Within GGA-PBEsol, cubic SnAlLi (F-43m) (on the lattice of LiAlGe) is found to have a N(E) within ~0.2 eV of EF of 0.051 states/eV per atom, a G_VRH of 39.64 GPa, a VRH-averaged elastic modulus E of 105.8 GPa, an elastic constant C11 of 142.7 GPa, an elastic constant C12 of 88.87 GPa and an elastic constant C44 of 51.39 GPa.